First-principles data

| crystal | symmetry | case | functional | remark | result |
|---|---|---|---|---|---|
| Mn at the Σ3 (112)[1-10] symmetric tilt grain boundary (coherent twin) in bcc Mo | - | substitutional solute on the Mo site, 1.37 atoms nm⁻² | PBEsol + Landauer transport | the same calculation in r2SCAN missed its lab check on pure metals' clean boundaries; the functionals differ widely on the added resistance; what a magnetic solute adds depends strongly on the functional; the functionals differ on the solute's moment; may not be converged | spin-resolved specific resistance (spin up) 1.39 fΩ m²; spin-down specific resistance 1.32 fΩ m² |
| indium arsenide | F-43m, no. 216 | Te solute atom at an As lattice site, coherent TB on (111),, rotational twin, charge state +1 | r2SCAN meta-GGA | - | tellurium Bader net charge at the nearest site to the fault plane -0.68 e; shortest interatomic distance from Te at the site adjacent to the fault plane (closest site) 2.891 Å; tellurium Bader net charge away from the fault (bulk-like site) -0.67 e; shortest interatomic distance to Te at a site far from the fault 2.89 Å |
| clean anatase-TiO2(101) slab | - | adsorbed product of the step MoO2Cl2 → MoO2Cl* + Cl*, adsorption density 0.86 nm⁻² | r2SCAN on r2SCAN+rVV10 geometries | the product may have lower forms | adsorption-induced vacuum level shift ΔE_vac (relative to the surface without adsorbate) 0.49 eV |
| isolated neutral Pt–Bi atom pair | - | spin treatment: unrestricted, state: lowest found | scalar-relativistic Hartree-Fock | unlike r2SCAN's | Nα − Nβ at R = 1.5 Å 3; Nα − Nβ at R = 1.6 Å 3; Nα − Nβ at R = 2.2 Å 3; Nα − Nβ at R = 2.4 Å 3 |
| gaseous LuF2 | - | name: lutetium difluoride | ωB97M-V//ωB97X-D3(BJ) | - | Lu 6s contribution to the hole orbital after ionisation without geometry relaxation 74 %; Lu 5d contribution to the hole orbital after ionisation without geometry relaxation 8 %; residual weight of the vertically ionized orbital after projecting out the occupied free-atom shells 15 %; root-mean-square orbital radius r_rms of the electron removed by vertical ionization 1.9 Å |
| HfNiP | Pnma | r2SCAN structure, axes b < a < c | r2SCAN with spin–orbit coupling | - | resistivity–mean free path product for transport along a, constant-λ approximation 15.5 ×10⁻¹⁶ Ω m²; ρ₀λ product along b (constant mean free path approximation) 28.7 ×10⁻¹⁶ Ω m²; resistivity–mean free path product for transport along c, constant-λ approximation 23.0 ×10⁻¹⁶ Ω m²; ρ0λ from the directionally averaged conductivity in the constant-mean-free-path approximation 21.0 ×10⁻¹⁶ Ω m² |
| ordered Sc0.125Al0.875N | Cm, no. 8 | interstitial Cl atom, ordered phase of the alloy | G0W0@r2SCAN + r2SCAN relaxation energies | a lower state may be missing; not converged with the cell's size; a charge may not be stable; the host's gap may be too narrow; not checked against measurements | (1+/0) thermodynamic transition level above the valence band edge 2.61 eV |
| interstitial O2 molecule in 1:3:2 amorphous In-Ga-Zn oxide (ratio In:Ga:Zn) | - | at the edge of a void, where it stays an S = 1 O2 molecule at net charge 0, neither O attached to a metal atom | HISS | a learned potential made the glass; not checked against measurements, and a related check on crystals missed; one site in one model | (0/2-) thermodynamic transition level below the conduction band edge 0.96 eV; (0/1-) thermodynamic transition level below the conduction band edge 1.12 eV; (1-/2-) thermodynamic transition level below the conduction band edge 0.79 eV |
| Au_2 cluster on H-terminated 4H-SiC(0001) (one H per top-layer Si atom) | - | lowest-energy isomer located, incl. any surface reaction | DFT (PBEsol) | the same calculation in r2SCAN+rVV10 missed its lab check; it reacts with the surface, and a lower structure may well be missing | cluster binding energy per atom vs. separated adatoms on the surface (positive = bound) 1.05 eV; energy per atom above the bulk-metal reference 1.38 eV; binding energy per atom relative to free atoms (positive = bound) 2.36 eV |
| ZnInGaO4 | R3m | Zr on Ga's site, ordered model, charge +1, no free-carrier scattering, 1e20 defects/cm³ | r2SCAN + T-matrix and Boltzmann transport | this method missed its lab check on dopants that give free carriers; the defect's scattering is probably a little low; the real, disordered material conducts heat much less well | defect contribution to the mean phonon scattering rate at 0.5 THz 0.0049 ns⁻¹; defect contribution to the mean phonon scattering rate at 1 THz 0.086 ns⁻¹; defect contribution to the mean phonon scattering rate at 1.5 THz 0.51 ns⁻¹; defect contribution to the mean phonon scattering rate at 2 THz 2.1 ns⁻¹; defect contribution to the mean phonon scattering rate at 3 THz 40 ns⁻¹; defect contribution to the mean phonon scattering rate at 4 THz 31 ns⁻¹ |
| bare germanium (001) wafer surface, 2×1 reconstructed | - | reaction BH3(g) → BH2* + H* (dissociative adsorption; BH2 goes to the Ge atom and H to the Ga atom) at the two atoms of one dimer (bare Ge and bare Ga), in-plane supercell area 2.56 nm² | transition-state theory on r2SCAN+rVV10 | this method missed its lab check on barriers | log10 of the surface reaction rate constant in s⁻¹, starting from the adsorbed state, at 300 °C 7.7; log10 of the surface reaction rate constant in s⁻¹, starting from the adsorbed state, at 400 °C 8.5; log10 of the surface reaction rate constant in s⁻¹, starting from the adsorbed state, at 500 °C 9.1 |
| 2H-molybdenum diselenide | - | substitutional Sn impurity at the Se site | HSE06 hybrid DFT | - | 300 K emission peak width (FWHM) for capture of a CBM electron by the 0 charge state 0.20 eV |
| bare α-Al2O3(0001) | - | surface Al atom (bonded to 3 O, and to O of the adsorbate; 0.3 Å above the adsorbate-free surface's top heavy atom; one of 2 alike) beside intact adsorbed CoCp(CO)2, coverage 0.73 per nm² | PBEsol ΔSCF on r2SCAN+rVV10 geometries | its lab check passed, but had no case like this | Al 2p3/2 binding energy shift relative to the substrate peak 0.16 eV |
| AbA BaB AbA configuration of a WS2/MoS2/WS2 heterostack (bottom → top) | - | bottom-up stacking notation, uppercase anions, strained into a commensurate 1×1 cell | r2SCAN+rVV10 | not checked against measurements | energy of the valence band top at the Gamma point measured from the vacuum level above -5.504 eV; VBM weight on layer 1 from the bottom 25 %; VBM weight on layer 2 from the bottom 50 %; VBM weight on layer 3 from the bottom 25 %; K-valley conduction band edge Ec relative to the vacuum level on the upper side -4.363 eV; projected weight of the lowest-energy conduction band state on layer 1 from the bottom 0.00 % |
| adatom of H on free-standing monolayer WS2 (2H) under 2% biaxial compression | - | - | r2SCAN+rVV10 | - | q at EF = E_VBM + Eg/2 0.00 e |
| pentamolybdenum trisilicide | I4/mcm, no. 140 | chlorine displaced off-center from the molybdenum lattice site, Mo at the 16k position | DFT (PBEsol) | not checked against measurements | E_f − E_f,min for Cl sites, Mo-rich limit bounded by zero native defect formation energy 1.29 eV; E_f − E_f,min for Cl sites, Si-rich limit bounded by zero native defect formation energy 0.13 eV; formation energy relative to the most stable Cl site, at the midpoint of the chemical potential range 0.13 eV |
| rocksalt MgO/CaO (001) superlattice | - | P4/mmm phase, stress-free 1/1 cation-layer sequence, a ≤ b along the pseudocubic axes | r2SCAN+rVV10 | this method missed its lab check | soft-mode frequency (E ∥ a) 131 cm-1; soft-mode wavenumber along b 131 cm-1; soft-mode frequency ωs in the c direction 112 cm-1; soft-mode fraction of the ionic dielectric tensor component ε_ion,aa 0.93; soft-mode share of the b-axis lattice permittivity 0.93; fraction of the c-axis ionic permittivity due to the soft mode 0.96 |
| monoclinic arsenic telluride | - | interstitial H atom | HSE06 hybrid DFT | a lower state may be missing; spin-orbit coupling matters here, and is left out; this method missed its lab check | (1+/1-) thermodynamic transition level above the valence band edge 0.49 eV; (1+/1-) thermodynamic transition level below the conduction band edge 0.27 eV |
| reaction Co(Cp)* → Co(cyclo[CCHCHCHCH])* + H* on Al/Co-terminated CoAl(110) | - | - | r2SCAN+rVV10//rev-vdW-DF2 | this method puts whole depositions too far uphill; the energy of spin polarization is rev-vdW-DF2's; the slab's lower magnetic state isn't used | reaction energy at infinite separation of the adsorbed species 0.18 eV |
| the gas-phase dissociative electron attachment e⁻ + PdMe → Pd⁻ + CH3 | - | - | B2GP-PLYP-D3(BJ)//ωB97X-D3(BJ) | not checked against measurements | thermochemical threshold Eth(0 K) 1.34 eV |
| molybdenum disilicide | I4/mmm, no. 139 | substitutional Co impurity at the Si site | DFT (PBEsol) | - | local magnetic moment of the Co defect atom, positive when parallel to the cell's total moment 1.44 Bohr magnetons |
| the gas-phase dissociative ionization e⁻ + AlFCl2 → AlCl2⁺ + F + 2 e⁻ | - | - | ωB97M-V//ωB97X-D3(BJ) | not checked against measurements | thermochemical threshold Eth(0 K) 14.35 eV |
| aqueous-phase reaction C2H5NO2 = C2H4NO2⁻ + H⁺ | - | ligand, in any protonation state: glycinate | ωB97M-V/SMD//B3LYP-D4 with no outer waters and a literature proton hydration energy | this method missed its lab check; the method's mean absolute error on like measurements is 3.0 log units | pKa value at 25 °C 9.1; ΔG°_rxn(25 °C) 51.9 kJ/mol |
| amorphous indium gallium zinc oxide with an atomic ratio of In:Ga:Zn = 2:1:1 | - | Ga atom (bonded to 5 O at 1.88 to 2.12 Å), quenched structure 1, no defects | HSE06 on r2SCAN geometries | such values missed their lab check; a learned potential made the glass | nuclear quadrupole coupling constant C_Q of ⁷¹Ga -27.6 MHz |